HSE06 run on Hf2SnS5Se, neutral Hf vacancy (next to 6 S) in a sheet, 27-atom cell finished: calculated widest gap in the density of states around EF = 1.825 eV, calculated E_LUMO − E_HOMO = 1.825 eV
N12-SX run on AgCuAsO4 in I-4, No. 82 finished: calculated VBM–CBM gap = 2.50 eV